Compound  Symmetry  Case  Theory  Remark  γ$_{surf}$ [J m⁻²]  experimental value
LN-type zinc metastannate  -  (11$\bar{2}$0) face, 8.0 Å thick film  rigid-ion Morse (force field)  -  1.96  -
FePtSi2  P21  (001) surface, 9.4 Å film  PET-OMat-S (machine-learned potential)  -  1.35  -
Ti2NbN3  I4/mmm  (001) surface, 19.2 Å film  DFT (PBEsol)  -  1.59  -
silica (SiO$_{2}$)  No. 141  (1 0 0) face, 7.1 Å thick film  non-SCC DFTB (tight binding)  -  0.81  SiO2 (phase not stated): mean surface energy = 0.307 J/m² (silica)
chalcopyrite As$_{2}$MgSn  -  (1 1 0) face, 8.6 Å thick film  DFT (PBEsol)  -  0.62  -
NiPt$_{3}$Si$_{4}$  No. 11  (0 1 0) face, 5.3 Å thick film  DFT (PBEsol)  -  1.77  -
C$_{2}$IrY  No. 38  (0 1 0) face, 11.6 Å thick film  PET-MAD-S 1.6 (machine-learned potential)  -  2.20  -
Ga$_{6}$TaY  No. 107  (1 0 0) face, 10.0 Å thick film  DFT (PBE)  -  1.01  -
H4FeO2Cl2  C2/m  (110) surface, 5.8 Å film  DFT (PBE)  -  0.09  -
tantalum phosphide (TaP)  No. 109  (1 1 0) face, 4.7 Å thick film  DFT (PBEsol)  -  2.33  -
Hf3CN2  Immm  (010) surface, 9.1 Å film  DFT (PBE)  -  1.54  -
CNNb$_{4}$S$_{2}$  No. 164  (11$\bar{2}$0) face, 6.6 Å thick film  DFT (PBE)  -  1.48  -
CaGaGeH  No. 156  (11$\bar{2}$0) face, 6.2 Å thick film  PET-OMat-S (machine-learned potential)  -  0.72  -
FeNi  No. 99  (1 1 0) face, 3.5 Å thick film  MACE-MPA-0 (machine-learned potential)  -  2.12  -
ordered CoGa$_{0.5}$Al$_{0.5}$  No. 123  (1 1 0) face, 10.1 Å thick film  SevenNet-l3i5 (machine-learned potential)  -  1.57  -
nickel monoaluminide (NiAl)  No. 198  (0 0 1) face, 4.6 Å thick film  PET-OMat-S (machine-learned potential)  -  1.79  -
hcp scandium  -  (10$\bar{1}$1) face, 5.0 Å thick film  DFT (PBEsol)  -  1.29  -
ordered In$_{0.5}$Ga$_{0.5}$P$_{0.5}$Sb$_{0.5}$  No. 160  (11$\bar{2}$0) face, 8.6 Å thick film  DFT (PBE)  -  0.23  -
NiCu  C2/m  (100) surface, 4.0 Å film  revPBE  doubtful: it includes the strain energy of another functional's geometry  1.72  -
Cd3Se2Te  P3m1  (11-20) surface, 9.0 Å film  DFT (PBE)  -  0.21  -
Nb$_{2}$Se$_{3}$  No. 11  (0 1 0) face, 6.9 Å thick film  PET-OMat-S (machine-learned potential)  -  0.71  -
N$_{3}$Ti$_{2}$V  No. 139  (0 0 1) face, 12.5 Å thick film  vdW-DF  -  1.12  -
CoPd  No. 166  (11$\bar{2}$0) face, 5.3 Å thick film  PET-OMat-S (machine-learned potential)  -  1.70  -
mohite (dicopper tin trisulfide)  -  (0 1 0) face, 11.3 Å thick film  DFT (PBE)  doubtful: it includes the strain energy of another functional's geometry  0.40  -